Calculated properties

When a Si dopant on a B site complexed with a vacancy on the N sublattice in h-boron nitride (at the measured lattice, charge -1, spin 1/2, about C2 symmetry, nucleus: B with 3 N at 1.45 to 1.48 Å, 3.58 Å from the atom with the most spin) is calculated with DFT-HSE06, the quadrupole coupling eQVzz/h of ¹¹B is 3.58 MHz, the field-gradient asymmetry η is 0.14, the net spin on the atom (in its Voronoi cell) is 0.017 electrons, the net s spin on the atom (in its PAW sphere) is 0.001 electrons and the net p spin on the atom (in its PAW sphere) is 0.011 electrons.